Calculated properties

* Pb2SnSe2Te (P-3m1), (10-10)-plane biaxial strain: +3%: HISS computed minimum vertical band gap 0.697 eV, strain-induced change in total energy 14.00 meV/atom, average of the two in-plane principal stresses (tension taken as positive) 2.417 GPa
* NaAlPb2O6 (R3): SCAN heat of formation -1.70 eV per atom